Calculations on AlMn2TaB4 (Pmmm) with OFR2 yield a near-Fermi-level density of states (DOS, window half-width ≈ 0.2 eV) of 0.559 states/eV per atom, a spin polarization near the Fermi level of -33.22 % and a largest on-site spin moment of 1.903 μB.
Calculations on beta-NiAs2 (+1.5% biaxial strain parallel to (001)) with r²SCAN+rVV10 yield a near-Fermi-level density of states (DOS, window half-width ≈ 0.2 eV) of 0.384 states/eV per atom, an E(ε) − E(0) of 4.257 meV per atom and a mean in-plane stress σ∥ (positive = tensile) of 2.926 GPa.